Q: What does r2SCAN-D4//ωB97X-D3(BJ) give for the gas-phase dissociative ionization e⁻ + Mo(CO)(PMe3) → Mo(CO) + PMe3⁺ + 2 e⁻ (remark: not checked against measurements)?
A: The thermodynamic threshold energy at 0 K is 9.19 eV.

Q: What does CCSD(T)//ωB97X-D3(BJ) give for the gas-phase DEA reaction SnH2Br + e⁻ → SnHBr⁻ + H (remark: not checked against measurements)?
A: The thermodynamic threshold energy at 0 K is 0.07 eV.

Q: What does r2SCAN-D4//ωB97X-D3(BJ) give for the gas-phase ion-pair formation e⁻ + Sn(allyl)Me3 → SnMe3⁺ + allyl⁻ + e⁻ (remark: not checked against measurements)?
A: The thermodynamic threshold energy at 0 K is 8.08 eV.

Q: What does PBE0-D3(BJ)//ωB97X-D3(BJ) give for the gas-phase ion-pair formation e⁻ + AlMeI → AlMe⁺ + I⁻ + e⁻ (remark: not checked against measurements)?
A: The thermodynamic threshold energy at 0 K is 7.03 eV.

Q: What does r2SCAN-D4//ωB97X-D3(BJ) give for the Zn⁺ + Br + 2e⁻ channel of gas-phase ZnBr electron ionization (remark: not checked against measurements)?
A: The thermodynamic threshold energy at 0 K is 11.31 eV.

Task: estimate the PBE0-D3(BJ)//ωB97X-D3(BJ) result for the gas-phase dissociative ionization e⁻ + GeCl2(CO) → GeCl2⁺ + CO + 2 e⁻ (remark: not checked against measurements).
Answer: thermodynamic threshold energy at 0 K 10.19 eV

Q: What does ωB97M-V//ωB97X-D3(BJ) give for the gas-phase electron-impact dissociative ionization C5F10O + e⁻ → F⁺ + CF3C(O)C(CF3)2 + 2e⁻ (parent molecule: perfluoro(3-methyl-2-butanone))?
A: The thermodynamic threshold energy at 0 K is 21.87 eV.

Task: estimate the PBE0-D3(BJ)//ωB97X-D3(BJ) result for the gas-phase dissociative ionization e⁻ + PCl2(SMe) → PCl2 + SMe⁺ + 2 e⁻ (remark: not checked against measurements).
Answer: thermodynamic threshold energy at 0 K 11.73 eV